Relaxed structures from a DFT study of these cases:
- tricarbonyl(2,3-dimethylbutadiene)ruthenium adsorbed on Si0.5Ge0.5(100)-(2×1), with one H on each dimer atom
- the reaction Ge-H* + Ru(dmbd)(CO)3 → Ge-Ru(CO)3(dmbd·H)* (Ru(dmbd)(CO)3 = tricarbonyl(2,3-dimethylbutadiene)ruthenium) on Si0.5Ge0.5(100)-(2×1), with one H on each dimer atom
- the reaction Si-H* + Ru(dmbd)(CO)3 → Si-Ru(CO)3(dmbd·H)* (Ru(dmbd)(CO)3 = tricarbonyl(2,3-dimethylbutadiene)ruthenium) on Si0.5Ge0.5(100)-(2×1), with one H on each dimer atom
- the reaction Ru(dmbd)(CO)3 → Ru(dmbd)(CO)2* + CO (Ru(dmbd)(CO)3 = tricarbonyl(2,3-dimethylbutadiene)ruthenium) on Si0.5Ge0.5(100)-(2×1), with one H on each dimer atom

They can include metastable forms and reference structures, such as a clean host or a free molecule. Learned potentials proposed many of the starting structures, and made any amorphous part.

A slab (C9Ge28H34O3RuSi28), relaxed in r2SCAN+rVV10 with the first 32 atoms held:
103
Lattice="11.0667 0 0 0 11.0667 0 0 0 32.5" pbc="T T F"
H 3.598 0.842 6.015
H 9.121 0.841 6.006
H 4.704 1.916 6.021
H 10.257 1.954 6.036
H 0.807 3.582 6.037
H 6.372 3.599 6.017
H 1.93 4.685 6.029
H 7.483 4.721 6.046
H 9.133 6.326 6.044
H 3.584 6.371 6
H 4.724 7.488 6.036
H 10.237 7.505 6.044
H 0.831 9.102 6.049
H 6.342 9.119 6.042
H 1.928 10.234 6.017
H 7.467 10.225 6.018
Ge 2.767 0 6.959
Ge 8.3 0 6.959
Si 0 2.767 6.959
Ge 5.533 2.767 6.959
Ge 2.767 5.533 6.959
Si 8.3 5.533 6.959
Si 0 8.3 6.959
Si 5.533 8.3 6.959
Si 1.383 1.383 8.343
Ge 6.917 1.383 8.343
Si 4.15 4.15 8.343
Ge 9.683 4.15 8.343
Si 1.383 6.917 8.343
Si 6.917 6.917 8.343
Ge 4.15 9.683 8.343
Ge 9.683 9.683 8.343
Si 2.725 2.806 9.675
Si 0.051 5.512 9.701
Ge 5.532 5.536 9.722
Ge 2.754 8.278 9.742
Si 8.258 8.303 9.689
Si 5.55 11.045 9.713
Ge -0.001 0.044 9.762
Ge 8.332 2.741 9.786
Ge 4.116 1.379 10.983
Ge 9.668 6.901 10.984
Si 1.369 4.13 11.134
Si 6.933 4.165 11.059
Si 1.398 9.7 11.059
Si 9.714 1.398 11.228
Ge 4.162 6.922 11.225
Ge 6.903 9.664 11.17
Ge 5.532 2.773 12.357
Si 8.281 5.548 12.353
Ge 11.056 8.321 12.364
Si 2.772 11.053 12.362
Si 0.038 2.765 12.575
Ge 2.726 5.497 12.617
Si 5.534 8.309 12.649
Ge 8.339 11.056 12.631
Si 1.457 1.289 13.817
Ge 9.638 4.242 13.843
Si 6.994 6.845 13.843
Ge 6.823 1.432 13.922
Ge 4.221 4.073 13.937
Ge 1.285 6.986 13.937
Si 9.779 9.607 13.906
Si 4.082 9.776 13.857
Si 4.991 0.47 15.118
Ge 3.254 2.181 15.14
Ge 7.783 3.316 15.137
Si 6.074 5.065 15.079
Si 10.519 6.05 15.137
Ge 8.803 7.783 15.119
Ge 2.253 8.884 15.13
Si 0.501 10.599 15.066
H 5.344 0.1 16.518
H 5.731 5.463 16.473
H 10.827 5.651 16.54
H 0.155 11.011 16.459
H 2.821 2.508 16.577
H 8.185 2.98 16.586
H 8.405 8.157 16.553
H 2.622 8.558 16.586
O 2.591 5.37 16.869
O 5.665 8.463 16.999
C 3.233 5.849 17.691
C 5.155 7.787 17.773
H 5.972 3.59 17.979
H 7.454 5.049 18.065
H 4.413 3.051 18.616
H 7.914 6.613 18.75
C 5.393 3.444 18.89
C 7.539 5.618 18.99
Ru 4.348 6.611 19.04
H 5.898 2.675 19.484
H 8.293 5.127 19.613
C 5.25 4.693 19.707
C 6.25 5.708 19.751
C 3.097 7.818 19.84
H 3.232 4.255 20.305
O 2.365 8.526 20.363
C 4.05 4.95 20.456
C 5.94 6.872 20.537
H 6.629 7.705 20.452
H 4.113 5.344 21.463
H 5.505 6.761 21.523

A slab (C9Ge28H34O3RuSi28), relaxed in r2SCAN+rVV10 with the first 32 atoms held:
103
Lattice="11.0667 0 0 0 11.0667 0 0 0 32.5" pbc="T T F"
H 3.598 0.842 6.015
H 9.121 0.841 6.006
H 4.704 1.916 6.021
H 10.257 1.954 6.036
H 0.807 3.582 6.037
H 6.372 3.599 6.017
H 1.93 4.685 6.029
H 7.483 4.721 6.046
H 9.133 6.326 6.044
H 3.584 6.371 6
H 4.724 7.488 6.036
H 10.237 7.505 6.044
H 0.831 9.102 6.049
H 6.342 9.119 6.042
H 1.928 10.234 6.017
H 7.467 10.225 6.018
Ge 2.767 0 6.959
Ge 8.3 0 6.959
Si 0 2.767 6.959
Ge 5.533 2.767 6.959
Ge 2.767 5.533 6.959
Si 8.3 5.533 6.959
Si 0 8.3 6.959
Si 5.533 8.3 6.959
Si 1.383 1.383 8.343
Ge 6.917 1.383 8.343
Si 4.15 4.15 8.343
Ge 9.683 4.15 8.343
Si 1.383 6.917 8.343
Si 6.917 6.917 8.343
Ge 4.15 9.683 8.343
Ge 9.683 9.683 8.343
Si 2.726 2.805 9.676
Si 0.049 5.513 9.703
Ge 5.533 5.534 9.721
Ge 2.754 8.278 9.74
Si 8.257 8.304 9.69
Si 5.55 11.046 9.715
Ge 11.065 0.045 9.761
Ge 8.333 2.739 9.785
Ge 4.12 1.382 10.988
Ge 9.664 6.901 10.986
Si 1.367 4.128 11.133
Si 6.932 4.16 11.056
Si 1.4 9.703 11.055
Si 9.712 1.396 11.229
Ge 4.164 6.923 11.221
Ge 6.905 9.668 11.173
Ge 5.539 2.772 12.366
Si 8.276 5.541 12.352
Ge 11.053 8.33 12.358
Si 2.774 11.052 12.361
Si 0.035 2.762 12.575
Ge 2.731 5.494 12.609
Si 5.535 8.309 12.647
Ge 8.337 11.061 12.642
Si 1.457 1.287 13.816
Ge 9.628 4.231 13.842
Si 6.984 6.834 13.839
Ge 6.829 1.44 13.944
Ge 4.226 4.079 13.939
Ge 1.291 6.991 13.917
Si 9.783 9.612 13.91
Si 4.082 9.774 13.856
Si 4.985 0.471 15.116
Ge 3.25 2.188 15.138
Si 6.064 5.074 15.111
Si 10.53 6.044 15.112
Ge 8.806 7.772 15.09
Ge 2.258 8.876 15.129
Si 0.513 10.593 15.068
Ge 7.776 3.331 15.161
H 5.32 0.085 16.519
H 5.721 5.463 16.509
H 10.862 5.652 16.516
H 8.384 8.132 16.52
H 0.193 11.013 16.464
H 2.822 2.531 16.574
H 8.187 3.023 16.609
H 2.619 8.535 16.582
O 8.445 0.173 16.8
O 5.352 8.164 17.126
C 7.998 10.609 17.649
C 6.067 8.687 17.856
H 10.292 7.847 17.952
H 8.788 6.403 18.106
H 10.84 9.44 18.49
C 10.462 8.474 18.826
H 7.289 5.937 18.92
C 8.291 6.34 19.073
Ru 7.294 9.529 19.053
H 0.185 8.005 19.422
H 8.844 5.618 19.683
C 9.239 8.651 19.675
C 8.227 7.653 19.793
C 6.109 10.806 19.844
H 9.695 10.69 20.182
O 5.413 0.494 20.351
C 9.007 9.878 20.391
H 6.26 7.3 20.588
C 7.096 7.99 20.616
H 8.659 9.85 21.416
H 7.249 8.457 21.581

A slab (C9Ge28H34O3RuSi28), relaxed in r2SCAN+rVV10 with the first 32 atoms held:
103
Lattice="11.0667 0 0 0 11.0667 0 0 0 32.5" pbc="T T F"
H 3.598 0.842 6.015
H 9.121 0.841 6.006
H 4.704 1.916 6.021
H 10.257 1.954 6.036
H 0.807 3.582 6.037
H 6.372 3.599 6.017
H 1.93 4.685 6.029
H 7.483 4.721 6.046
H 9.133 6.326 6.044
H 3.584 6.371 6
H 4.724 7.488 6.036
H 10.237 7.505 6.044
H 0.831 9.102 6.049
H 6.342 9.119 6.042
H 1.928 10.234 6.017
H 7.467 10.225 6.018
Ge 2.767 0 6.959
Ge 8.3 0 6.959
Si 0 2.767 6.959
Ge 5.533 2.767 6.959
Ge 2.767 5.533 6.959
Si 8.3 5.533 6.959
Si 0 8.3 6.959
Si 5.533 8.3 6.959
Si 1.383 1.383 8.343
Ge 6.917 1.383 8.343
Si 4.15 4.15 8.343
Ge 9.683 4.15 8.343
Si 1.383 6.917 8.343
Si 6.917 6.917 8.343
Ge 4.15 9.683 8.343
Ge 9.683 9.683 8.343
Si 2.724 2.806 9.675
Si 0.051 5.511 9.704
Ge 5.533 5.534 9.719
Ge 2.753 8.279 9.742
Si 8.259 8.302 9.688
Si 5.548 11.048 9.716
Ge 11.064 0.047 9.758
Ge 8.333 2.74 9.787
Ge 4.116 1.385 10.988
Ge 9.665 6.898 10.986
Si 1.368 4.125 11.138
Si 6.931 4.162 11.056
Si 1.397 9.706 11.054
Si 9.718 1.4 11.229
Ge 4.161 6.917 11.22
Ge 6.907 9.666 11.168
Ge 5.532 2.778 12.365
Si 8.277 5.54 12.353
Ge 11.056 8.327 12.356
Si 2.764 11.061 12.362
Si 0.039 2.761 12.587
Ge 2.732 5.488 12.617
Si 5.536 8.305 12.636
Ge 8.342 11.061 12.632
Si 1.458 1.286 13.84
Ge 9.627 4.231 13.848
Si 6.984 6.835 13.837
Si 4.082 9.773 13.833
Ge 6.831 1.438 13.925
Ge 1.292 6.99 13.918
Si 9.786 9.612 13.904
Ge 4.227 4.077 13.956
Si 5.003 0.45 15.104
Ge 3.271 2.17 15.15
Si 6.069 5.077 15.115
Si 10.516 6.06 15.099
Ge 8.794 7.789 15.101
Ge 2.268 8.874 15.119
Si 0.512 10.581 15.078
Ge 7.772 3.324 15.157
H 5.356 0.036 16.495
H 5.755 5.489 16.514
H 10.854 5.671 16.497
H 8.377 8.151 16.538
H 0.168 10.953 16.481
H 2.874 2.498 16.598
H 8.152 2.977 16.604
H 2.672 8.55 16.566
O 10.907 2.622 16.941
O 2.922 5.689 16.881
C 0.337 3.286 17.734
C 2.269 5.209 17.694
H 10.601 7.502 18.025
H 9.115 6.044 18.076
H 8.634 4.48 18.746
H 1.107 8.006 18.658
C 0.124 7.621 18.933
Ru 1.141 4.439 19.026
C 9.024 5.467 18.996
H 10.703 8.385 19.547
H 8.278 5.963 19.626
C 0.256 6.355 19.725
C 2.383 3.208 19.801
C 10.313 5.349 19.753
O 3.114 2.485 20.304
H 2.279 6.763 20.329
H 9.914 3.344 20.418
C 10.611 4.168 20.518
C 1.455 6.073 20.469
H 11.048 4.257 21.505
H 1.388 5.662 21.469

A slab (C9Ge28H34O3RuSi28), relaxed in r2SCAN+rVV10 with the first 32 atoms held:
103
Lattice="11.0667 0 0 0 11.0667 0 0 0 32.5" pbc="T T F"
H 3.598 0.842 6.015
H 9.121 0.841 6.006
H 4.704 1.916 6.021
H 10.257 1.954 6.036
H 0.807 3.582 6.037
H 6.372 3.599 6.017
H 1.93 4.685 6.029
H 7.483 4.721 6.046
H 9.133 6.326 6.044
H 3.584 6.371 6
H 4.724 7.488 6.036
H 10.237 7.505 6.044
H 0.831 9.102 6.049
H 6.342 9.119 6.042
H 1.928 10.234 6.017
H 7.467 10.225 6.018
Ge 2.767 0 6.959
Ge 8.3 0 6.959
Si 0 2.767 6.959
Ge 5.533 2.767 6.959
Ge 2.767 5.533 6.959
Si 8.3 5.533 6.959
Si 0 8.3 6.959
Si 5.533 8.3 6.959
Si 1.383 1.383 8.343
Ge 6.917 1.383 8.343
Si 4.15 4.15 8.343
Ge 9.683 4.15 8.343
Si 1.383 6.917 8.343
Si 6.917 6.917 8.343
Ge 4.15 9.683 8.343
Ge 9.683 9.683 8.343
Si 2.726 2.806 9.676
Si 0.05 5.513 9.703
Ge 5.533 5.533 9.721
Ge 2.753 8.279 9.741
Si 8.258 8.306 9.689
Si 5.55 11.048 9.716
Ge 11.063 0.044 9.76
Ge 8.333 2.738 9.786
Ge 4.119 1.384 10.989
Ge 9.667 6.905 10.985
Si 1.368 4.127 11.134
Si 6.932 4.158 11.056
Si 1.395 9.701 11.056
Si 9.712 1.394 11.23
Ge 4.163 6.921 11.219
Ge 6.907 9.67 11.172
Si 8.278 5.544 12.342
Ge 5.54 2.77 12.372
Ge 11.055 8.326 12.368
Si 2.766 11.057 12.356
Si 0.035 2.76 12.574
Ge 2.729 5.495 12.612
Si 5.535 8.31 12.638
Ge 8.341 11.058 12.648
Si 1.452 1.284 13.822
Ge 9.634 4.241 13.83
Si 6.989 6.838 13.827
Si 4.077 9.776 13.839
Ge 4.224 4.079 13.943
Ge 1.291 6.987 13.931
Si 9.784 9.606 13.925
Ge 6.83 1.435 13.955
Si 4.978 0.461 15.115
Ge 3.248 2.185 15.14
Ge 7.779 3.345 15.146
Si 6.062 5.087 15.103
Si 10.531 6.036 15.126
Ge 8.806 7.758 15.101
Ge 2.269 8.874 15.135
Si 0.514 10.589 15.085
H 5.293 0.046 16.512
H 5.727 5.5 16.499
H 10.854 5.624 16.522
H 8.378 8.086 16.534
H 0.179 11.013 16.477
H 2.824 2.525 16.579
H 8.211 3.059 16.59
H 2.678 8.535 16.576
H 7.977 10.527 16.803
H 8.903 0.934 17.331
H 6.882 9.038 17.513
C 8.218 0.142 17.612
O 10.782 8.292 18.126
H 6.287 2.383 18.475
C 7.224 0.476 18.598
C 9.954 8.907 18.627
C 6.766 9.16 18.583
H 7.979 2.45 18.948
C 7.056 1.886 19.077
H 6.296 8.313 19.072
C 6.458 10.459 19.117
Ru 8.618 10.024 19.418
H 4.462 10.896 19.709
H 6.754 1.948 20.121
C 9.812 0.25 20.161
C 5.415 10.633 20.179
O 10.512 1.056 20.578
H 5.264 9.7 20.721
H 5.659 0.348 20.897
C 8.396 9.096 21.075
O 8.212 8.525 22.052

A slab (C9Ge28H34O3RuSi28), relaxed in r2SCAN+rVV10 with the first 32 atoms held:
103
Lattice="11.0667 0 0 0 11.0667 0 0 0 32.5" pbc="T T F"
H 3.598 0.842 6.015
H 9.121 0.841 6.006
H 4.704 1.916 6.021
H 10.257 1.954 6.036
H 0.807 3.582 6.037
H 6.372 3.599 6.017
H 1.93 4.685 6.029
H 7.483 4.721 6.046
H 9.133 6.326 6.044
H 3.584 6.371 6
H 4.724 7.488 6.036
H 10.237 7.505 6.044
H 0.831 9.102 6.049
H 6.342 9.119 6.042
H 1.928 10.234 6.017
H 7.467 10.225 6.018
Ge 2.767 0 6.959
Ge 8.3 0 6.959
Si 0 2.767 6.959
Ge 5.533 2.767 6.959
Ge 2.767 5.533 6.959
Si 8.3 5.533 6.959
Si 0 8.3 6.959
Si 5.533 8.3 6.959
Si 1.383 1.383 8.343
Ge 6.917 1.383 8.343
Si 4.15 4.15 8.343
Ge 9.683 4.15 8.343
Si 1.383 6.917 8.343
Si 6.917 6.917 8.343
Ge 4.15 9.683 8.343
Ge 9.683 9.683 8.343
Si 2.723 2.808 9.676
Si 0.05 5.512 9.703
Ge 5.534 5.533 9.721
Ge 2.754 8.277 9.74
Si 8.259 8.302 9.69
Si 5.549 11.047 9.714
Ge 11.064 0.046 9.76
Ge 8.334 2.74 9.785
Ge 4.117 1.384 10.985
Ge 9.666 6.898 10.989
Si 1.366 4.129 11.138
Si 6.938 4.164 11.057
Si 1.394 9.698 11.052
Si 9.716 1.401 11.229
Ge 4.16 6.918 11.22
Ge 6.906 9.667 11.169
Ge 5.538 2.778 12.358
Si 8.285 5.539 12.362
Ge 11.055 8.322 12.364
Si 2.764 11.054 12.351
Si 0.033 2.767 12.585
Ge 2.725 5.495 12.619
Si 5.536 8.304 12.636
Ge 8.342 11.06 12.633
Si 1.452 1.283 13.815
Si 6.989 6.839 13.838
Si 4.078 9.77 13.83
Ge 6.833 1.442 13.925
Ge 4.23 4.082 13.938
Ge 9.632 4.236 13.869
Ge 1.286 6.988 13.937
Si 9.782 9.61 13.908
Si 4.998 0.453 15.091
Ge 3.265 2.171 15.109
Si 6.067 5.078 15.107
Si 10.516 6.062 15.139
Ge 8.792 7.79 15.115
Ge 2.264 8.882 15.125
Si 0.51 10.589 15.071
Ge 7.768 3.324 15.165
H 5.339 0.048 16.489
H 2.841 2.514 16.543
H 5.743 5.498 16.502
H 10.841 5.688 16.547
H 8.366 8.161 16.545
H 0.169 10.98 16.469
H 8.137 2.983 16.617
H 2.662 8.57 16.576
O 2.912 5.702 16.775
O 10.886 2.631 17.086
C 2.467 5.065 17.62
C 0.533 3.148 17.82
H 4.756 2.293 17.948
H 3.266 0.839 18.119
H 5.308 3.885 18.484
C 4.924 2.922 18.821
H 1.746 0.395 18.906
Ru 1.757 3.988 19.022
C 2.748 0.791 19.076
H 5.709 2.451 19.422
H 3.281 0.072 19.706
C 3.697 3.107 19.662
C 2.681 2.113 19.781
C 0.572 5.274 19.799
H 4.155 5.148 20.158
O 10.942 6.036 20.293
C 3.464 4.339 20.368
H 0.708 1.771 20.564
C 1.545 2.46 20.593
H 3.11 4.319 21.391
H 1.693 2.932 21.556

A slab (C9Ge28H34O3RuSi28), relaxed in r2SCAN+rVV10 with the first 32 atoms held:
103
Lattice="11.0667 0 0 0 11.0667 0 0 0 32.5" pbc="T T F"
H 3.598 0.842 6.015
H 9.121 0.841 6.006
H 4.704 1.916 6.021
H 10.257 1.954 6.036
H 0.807 3.582 6.037
H 6.372 3.599 6.017
H 1.93 4.685 6.029
H 7.483 4.721 6.046
H 9.133 6.326 6.044
H 3.584 6.371 6
H 4.724 7.488 6.036
H 10.237 7.505 6.044
H 0.831 9.102 6.049
H 6.342 9.119 6.042
H 1.928 10.234 6.017
H 7.467 10.225 6.018
Ge 2.767 0 6.959
Ge 8.3 0 6.959
Si 0 2.767 6.959
Ge 5.533 2.767 6.959
Ge 2.767 5.533 6.959
Si 8.3 5.533 6.959
Si 0 8.3 6.959
Si 5.533 8.3 6.959
Si 1.383 1.383 8.343
Ge 6.917 1.383 8.343
Si 4.15 4.15 8.343
Ge 9.683 4.15 8.343
Si 1.383 6.917 8.343
Si 6.917 6.917 8.343
Ge 4.15 9.683 8.343
Ge 9.683 9.683 8.343
Si 2.725 2.806 9.676
Si 0.05 5.512 9.703
Ge 5.533 5.534 9.72
Ge 2.754 8.278 9.741
Si 8.258 8.303 9.689
Si 5.549 11.047 9.715
Ge 11.064 0.046 9.76
Ge 8.333 2.74 9.785
Ge 4.118 1.383 10.987
Ge 9.665 6.901 10.986
Si 1.367 4.127 11.136
Si 6.934 4.162 11.057
Si 1.397 9.702 11.054
Si 9.715 1.399 11.229
Ge 4.162 6.92 11.22
Ge 6.906 9.667 11.171
Ge 5.538 2.775 12.364
Si 8.279 5.542 12.353
Ge 11.055 8.326 12.36
Si 2.767 11.056 12.358
Si 0.035 2.764 12.582
Ge 2.729 5.493 12.614
Si 5.536 8.305 12.641
Ge 8.342 11.059 12.636
Si 1.455 1.284 13.825
Ge 9.631 4.24 13.849
Si 6.988 6.836 13.839
Si 4.08 9.773 13.84
Ge 6.834 1.441 13.935
Ge 4.227 4.077 13.943
Ge 1.285 6.987 13.927
Si 9.783 9.608 13.909
Si 4.992 0.464 15.1
Ge 3.255 2.182 15.141
Si 6.067 5.074 15.111
Si 10.521 6.053 15.133
Ge 8.798 7.782 15.106
Ge 2.263 8.875 15.128
Si 0.507 10.59 15.08
Ge 7.782 3.326 15.164
H 5.339 0.06 16.493
H 5.716 5.482 16.504
H 10.856 5.657 16.532
H 8.356 8.161 16.521
H 0.159 11.005 16.471
H 2.836 2.519 16.582
H 8.198 2.994 16.604
H 2.666 8.524 16.569
H 5.903 8.946 17.24
H 6.511 7.378 17.929
C 6.156 8.381 18.132
H 4.205 10.185 18.372
O 7.114 1.033 18.536
O 10.23 8.607 18.588
C 9.184 8.878 18.969
C 7.253 11.049 18.974
H 3.252 8.91 19.119
C 4.15 9.525 19.238
C 5.358 8.64 19.3
H 7.143 6.556 19.604
Ru 7.451 9.284 19.678
H 4.02 10.135 20.131
C 7.012 7.255 20.422
C 5.815 8.044 20.512
H 7.441 6.921 21.36
C 8.029 9.922 21.383
C 5.128 8.255 21.828
H 4.326 7.519 21.941
H 4.686 9.245 21.923
O 8.352 10.275 22.424
H 5.826 8.106 22.651

A slab (C9Ge28H34O3RuSi28), relaxed in r2SCAN+rVV10 with the first 32 atoms held:
103
Lattice="11.0667 0 0 0 11.0667 0 0 0 32.5" pbc="T T F"
H 3.598 0.842 6.015
H 9.121 0.841 6.006
H 4.704 1.916 6.021
H 10.257 1.954 6.036
H 0.807 3.582 6.037
H 6.372 3.599 6.017
H 1.93 4.685 6.029
H 7.483 4.721 6.046
H 9.133 6.326 6.044
H 3.584 6.371 6
H 4.724 7.488 6.036
H 10.237 7.505 6.044
H 0.831 9.102 6.049
H 6.342 9.119 6.042
H 1.928 10.234 6.017
H 7.467 10.225 6.018
Ge 2.767 0 6.959
Ge 8.3 0 6.959
Si 0 2.767 6.959
Ge 5.533 2.767 6.959
Ge 2.767 5.533 6.959
Si 8.3 5.533 6.959
Si 0 8.3 6.959
Si 5.533 8.3 6.959
Si 1.383 1.383 8.343
Ge 6.917 1.383 8.343
Si 4.15 4.15 8.343
Ge 9.683 4.15 8.343
Si 1.383 6.917 8.343
Si 6.917 6.917 8.343
Ge 4.15 9.683 8.343
Ge 9.683 9.683 8.343
Si 2.723 2.806 9.672
Si 0.047 5.513 9.699
Ge 5.534 5.534 9.722
Ge 2.756 8.279 9.744
Si 8.258 8.304 9.688
Si 5.553 11.042 9.711
Ge 11.064 0.045 9.761
Ge 8.332 2.744 9.792
Ge 4.118 1.377 10.973
Ge 9.664 6.901 10.984
Si 1.361 4.127 11.128
Si 6.936 4.173 11.067
Si 1.394 9.699 11.057
Si 9.712 1.394 11.232
Ge 4.169 6.922 11.225
Ge 6.909 9.668 11.173
Ge 5.539 2.76 12.347
Si 8.28 5.563 12.37
Ge 11.052 8.319 12.363
Si 2.768 11.058 12.351
Si 0.031 2.765 12.576
Ge 2.72 5.493 12.599
Ge 8.347 11.048 12.647
Si 5.549 8.307 12.651
Si 1.454 1.288 13.815
Ge 9.629 4.242 13.847
Si 4.082 9.776 13.832
Ge 6.83 1.437 13.932
Ge 4.215 4.066 13.903
Si 7.008 6.861 13.879
Ge 1.279 6.974 13.927
Si 9.771 9.574 13.921
Si 4.985 0.466 15.101
Ge 3.252 2.187 15.133
Ge 7.761 3.341 15.143
Si 6.038 5.069 15.067
Si 10.513 6.049 15.135
Ge 2.258 8.875 15.104
Si 0.506 10.586 15.051
Ge 8.792 7.807 15.253
H 5.326 0.054 16.499
H 5.648 5.426 16.459
H 10.886 5.606 16.512
H 0.196 10.988 16.456
H 2.835 2.54 16.571
H 8.153 3.052 16.6
H 2.649 8.555 16.558
O 8.394 0.347 16.829
H 4.876 8.105 16.842
H 6.554 8.058 16.895
C 8.304 10.32 17.142
H 8.095 5.772 17.265
C 5.668 8.099 17.603
Ru 8.24 8.456 17.703
C 10.063 8.288 17.879
O 0.129 8.171 18.024
H 3.528 6.362 18.062
H 5.571 9.053 18.124
C 7.976 6.364 18.183
C 5.554 6.898 18.496
C 6.614 6.118 18.771
H 8.742 5.994 18.869
C 4.141 6.651 18.925
H 6.858 4.011 18.972
H 3.69 7.566 19.323
C 6.538 4.861 19.586
C 7.94 8.767 19.591
H 4.047 5.874 19.679
H 5.544 4.642 19.971
H 7.231 4.909 20.43
O 7.875 8.933 20.718

A slab (C9Ge28H34O3RuSi28), relaxed in r2SCAN+rVV10 with the first 32 atoms held:
103
Lattice="11.0667 0 0 0 11.0667 0 0 0 32.5" pbc="T T F"
H 3.598 0.842 6.015
H 9.121 0.841 6.005
H 4.704 1.916 6.021
H 10.257 1.954 6.036
H 0.807 3.582 6.037
H 6.372 3.599 6.016
H 1.93 4.685 6.029
H 7.483 4.721 6.046
H 9.133 6.326 6.044
H 3.584 6.371 6
H 4.724 7.488 6.036
H 10.237 7.505 6.044
H 0.831 9.102 6.049
H 6.342 9.119 6.042
H 1.928 10.234 6.016
H 7.467 10.225 6.018
Ge 2.767 0 6.959
Ge 8.3 0 6.959
Si 0 2.767 6.959
Ge 5.533 2.767 6.959
Ge 2.767 5.533 6.959
Si 8.3 5.533 6.959
Si 0 8.3 6.959
Si 5.533 8.3 6.959
Si 1.383 1.383 8.343
Ge 6.917 1.383 8.343
Si 4.15 4.15 8.343
Ge 9.683 4.15 8.343
Si 1.383 6.917 8.343
Si 6.917 6.917 8.343
Ge 4.15 9.683 8.343
Ge 9.683 9.683 8.343
Si 2.719 2.809 9.671
Si 0.052 5.512 9.703
Ge 5.537 5.533 9.727
Ge 2.753 8.278 9.743
Si 8.258 8.3 9.685
Si 5.55 11.045 9.712
Ge 11.064 0.049 9.763
Ge 8.334 2.74 9.788
Ge 4.111 1.383 10.972
Ge 9.666 6.899 10.983
Si 1.368 4.129 11.139
Si 6.944 4.165 11.068
Si 1.393 9.701 11.057
Si 9.717 1.404 11.236
Ge 4.158 6.917 11.225
Ge 6.906 9.659 11.162
Ge 5.521 2.777 12.346
Si 8.301 5.544 12.371
Ge 11.044 8.327 12.36
Si 2.771 11.057 12.352
Si 0.037 2.776 12.593
Ge 2.717 5.499 12.625
Si 5.541 8.3 12.637
Ge 8.341 11.049 12.623
Si 1.459 1.287 13.818
Si 6.997 6.835 13.84
Si 4.083 9.77 13.83
Ge 6.816 1.426 13.888
Ge 4.226 4.079 13.943
Ge 9.658 4.262 13.895
Ge 1.241 6.975 13.931
Si 9.77 9.602 13.914
Si 5.001 0.451 15.098
Ge 3.267 2.171 15.135
Ge 7.767 3.293 15.111
Si 6.083 5.06 15.096
Ge 8.8 7.77 15.125
Ge 2.262 8.866 15.098
Si 0.513 10.582 15.056
Si 10.556 6.044 15.286
H 5.364 0.048 16.49
H 5.791 5.455 16.503
H 8.32 8.181 16.53
H 0.185 10.985 16.456
H 2.846 2.504 16.58
H 8.105 2.9 16.555
H 2.657 8.561 16.554
H 10.814 2.14 16.817
O 3.102 5.627 16.81
H 10.787 3.819 16.866
C 2.002 5.554 17.107
H 8.505 5.352 17.263
C 10.836 2.935 17.576
Ru 0.138 5.508 17.659
C 11.045 7.332 17.839
O 10.929 8.464 17.987
H 9.122 0.8 18.109
H 0.736 2.831 18.071
C 9.116 5.25 18.17
C 9.66 2.833 18.502
C 8.887 3.897 18.785
H 8.758 6.027 18.85
C 9.427 1.426 18.958
H 6.787 4.145 19.047
H 10.351 0.985 19.343
C 7.655 3.833 19.638
C 0.462 5.202 19.563
H 8.666 1.341 19.728
H 7.449 2.845 20.043
H 7.731 4.538 20.471
O 0.64 5.148 20.688
